Computed values

crystal	space group	method	theoretical Eg [eV]
Ba2Lu2O5	Pbam	HSE06	4.38
NaPtGe	Pnma	r²SCAN	0.00
ZnGaAlS4	I-4	HSE06	4.13
Hf3GeO8	I-42m	DD-r2SCANH with spin-orbit coupling	7.23
In4Sb2O9	Pbam	HSE06	3.35
HfSnTe4	Cmc21	HSE06	0.52
InSbS3	Cmc21	DD-RSH-CAM with spin-orbit coupling	1.10
SrZn(SO3)2	P21/c	G0W0 with spin-orbit coupling	8.36